According to optB88-vdW, PbSe2 (I4/mcm) (+0.75% uniaxial strain along [100]) has an energy relative to the unstrained cell of 0.111 meV/atom and a uniaxial stress, positive in tension of 0.160 GPa.

At the PBEsol level, CsSiH3 (#11) shows a transverse speed of sound in a polycrystal of 1.415 km/s and an elastic Debye temperature of 174.0 K.

At the rVV10 level, ZrSn2Te6 (#162) shows an energy of formation of -0.3 eV/atom.

At the r2SCAN+SOC level, Ti3MoRu2 (#65) shows a volume of 15 Å³/atom.